{"compound": "Zr2VSe6", "system": "sheet", "method": "BLYP", "remark": "doubtful", "N(E) within ~0.2 eV of EF [states/eV per atom]": 0.480}